DFT results

[r2SCAN] AgRuTeO6 (P-31c, trigonal): m_n* parallel to the (001) plane = 1.5 m_e, conduction-band effective mass along c = 6.9 m_e
[r2SCAN] copper tantalum selenide CuTaSe3 (Pnma, orthorhombic): electron effective mass m_e* along the b direction = 0.46 m_e, electron effective mass along a = 2.1 m_e, conduction-band effective mass along c = 6.1 m_e
[r2SCAN] K5AtO6 (C2/m, monoclinic): conduction-band effective mass at 12° from the normal to the (001) plane = 0.69 m_e, electron effective mass m_e* along the b direction = 0.86 m_e, effective mass m_n* for electrons 12° away from the a axis = 0.88 m_e
[r2SCAN+rVV10] Ga2S3 (Cm): electron effective mass m_e* along the b direction = 0.23 m_e, conduction-band effective mass at 8° from the normal to the (001) plane = 0.50 m_e, effective mass m_n* for electrons 8° away from the a axis = 0.65 m_e
[r2SCAN+rVV10] C13H13ClN2O (P-1, triclinic): conduction-band effective mass at 6° to the b direction = 1.6 m_e, effective mass of conduction electrons along a direction inclined 11° to the reciprocal lattice vector a* = 4.8 m_e, conduction-band effective mass at 4° from the normal to the (001) plane = 40 m_e
[r2SCAN] CaGeN2 (Pna21, orthorhombic): electron effective mass along a = 0.30 m_e, conduction-band effective mass along c = 0.33 m_e, electron effective mass m_e* along the b direction = 0.39 m_e
[r2SCAN] CsSb2F7 (C2/c, monoclinic): electron effective mass m_e* along the b direction = 1.8 m_e, electron effective mass perpendicular to the ab plane = 3.8 m_e, electron effective mass along a = 17 m_e
[r2SCAN+rVV10] rubidium magnesium plutonium bromide RbMgPuBr6 (P-31c, trigonal): m_n* parallel to the (001) plane = 27 m_e
[r2SCAN+rVV10] thallium plutonium tin chloride TlPuSn2Cl8 (P-1, triclinic): effective mass of electrons in the [1−10] direction = 4.9 m_e, conduction-band effective mass at 8° from [110] = 45 m_e
[r2SCAN+U] K3CdNi2F9 (P-3m1): m_n* parallel to the (001) plane = 0.63 m_e, conduction-band effective mass along c = 0.61 m_e
[r2SCAN+rVV10] K2SeCl4 (I4/mmm, tetragonal): m_n* parallel to the (001) plane = 0.57 m_e, conduction-band effective mass along c = 13 m_e
[r2SCAN+U] actinium gallium chromium oxide Ac3Ga2CrO9 (P-3m1, trigonal): m_n* parallel to the (001) plane = 0.98 m_e, conduction-band effective mass along c = 1.0 m_e
[r2SCAN+U] Mn(PO4)(OH) (P-1): conduction-band effective mass along c = 0.60 m_e, conduction-band effective mass at 21° from [1−10] = 42 m_e
[r2SCAN+rVV10] C6H10CdCl4N2 (P21/c, monoclinic): electron effective mass along a direction 8° from [001] = 0.79 m_e, electron effective mass m_e* along the b direction = 0.95 m_e, effective mass of conduction electrons along a direction inclined 8° to the reciprocal lattice vector a* = 2.9 m_e
[r2SCAN] BiTa2O6F (Imma): conduction-band effective mass along c = 0.56 m_e, electron effective mass m_e* along the b direction = 0.76 m_e, electron effective mass along a = 0.80 m_e
[r2SCAN+rVV10] strontium tin telluride SrSnTe2 (P4/mmm, tetragonal): m_n* parallel to the (001) plane = 0.14 m_e, conduction-band effective mass along c = 0.32 m_e
[r2SCAN] Na2Pd(NO2)4 (Pna21, orthorhombic): electron effective mass m_e* along the b direction = 1.7 m_e, conduction-band effective mass along c = 14 m_e, electron effective mass along a = 29 m_e
[r2SCAN] Sr2Ti2As2OF2 (I4/mmm, tetragonal): m_n* parallel to the (001) plane = 0.62 m_e
[r2SCAN] thallium praseodymium molybdenum oxide TlPrMo2O8 (P4/nnc, tetragonal): m_n* parallel to the (001) plane = 1.6 m_e, conduction-band effective mass along c = 1.6 m_e
[r2SCAN] SrMg2O3 (Immm): electron effective mass along a = 0.36 m_e, conduction-band effective mass along c = 0.48 m_e, electron effective mass m_e* along the b direction = 0.50 m_e
[r2SCAN] Bi6ZrO8(PO4)2 (C2, monoclinic): conduction-band effective mass at 4° from the normal to the (001) plane = 0.40 m_e, electron effective mass m_e* along the b direction = 0.42 m_e, effective mass m_n* for electrons 4° away from the a axis = 2.6 m_e
[r2SCAN] CaAl12Si4O27 (P-3, trigonal): m_n* parallel to the (001) plane = 0.45 m_e, conduction-band effective mass along c = 0.51 m_e
[r2SCAN] La2Ti3O9 (C2/m): electron effective mass m_e* along the b direction = 0.50 m_e, electron effective mass along a = 0.54 m_e
[r2SCAN+rVV10] cesium palladium selenide Cs2Pd3Se4 (Fmmm, orthorhombic): electron effective mass along a = 0.71 m_e, conduction-band effective mass along c = 1.3 m_e, electron effective mass m_e* along the b direction = 1.5 m_e
[r2SCAN+rVV10] C14H15N3OS2 (P-1, triclinic): electron effective mass along a = 1.9 m_e, conduction-band effective mass at 16° to the b direction = 11 m_e, conduction-band effective mass at 15° from the normal to the (001) plane = 28 m_e
[r2SCAN] CaSn(SO4)3 (R3c, rhombohedral): m_n* parallel to the (001) plane = 0.51 m_e, conduction-band effective mass along c = 0.40 m_e
[r2SCAN+rVV10] C22H28Ag2N4O10S2 (P-1): conduction-band effective mass at 4° from [10−1] = 0.75 m_e, conduction-band effective mass at 12° from [101] = 5.4 m_e, conduction-band effective mass 2° off the ac-plane normal = 22 m_e
[r2SCAN+rVV10] NbBrCl3 (C2/m, monoclinic): conduction-band effective mass at 23° from [101] = 1.7 m_e, electron effective mass m_e* along the b direction = 3.0 m_e, conduction-band effective mass at 5° from [10−1] = 4.7 m_e
[r2SCAN] TbHoCF2 (P3m1, trigonal): m_n* parallel to the (001) plane = 0.46 m_e, conduction-band effective mass along c = 0.85 m_e
[r2SCAN+U] yttrium manganese iron oxide Y2MnFeO6 (P21/c, monoclinic): electron effective mass m_e* along the b direction = 1.0 m_e, electron effective mass along a = 1.3 m_e, electron effective mass perpendicular to the ab plane = 3.2 m_e
[r2SCAN+rVV10] kurnakovite (MgB3O3(OH)5·5H2O): effective mass of conduction electrons along a direction inclined 14° to the reciprocal lattice vector a* = 0.54 m_e, conduction-band effective mass at 10° from [011] = 0.55 m_e, conduction-band effective mass at 14° from [01−1] = 0.56 m_e
[r2SCAN+rVV10] rubidium copper protactinium selenide RbCuPaSe3 (Cmcm, orthorhombic): electron effective mass along a = 3.0 m_e, conduction-band effective mass along c = 11 m_e, electron effective mass m_e* along the b direction = 14 m_e